Simulation summary

We ran GGA-PBEsol on ordered Sc₀.₅In₀.₅N (P4/mmm, #123) (uniaxial strain ε = -0.5% along [100]) and found that its cell volume per atom is 12 Å3/atom.
We ran SevenNet-0 (machine-learned potential) on LaHgAl₃ (I4mm, #107) and found that its elastic modulus C44 is 9.53 GPa, its Poisson's ratio (Voigt–Reuss–Hill average) is 0.418, its longitudinal wave velocity of the polycrystalline aggregate is 3.781 km/s, its polycrystalline shear wave velocity is 1.421 km/s and its Debye temperature ΘD from the average sound velocity is 170.9 K.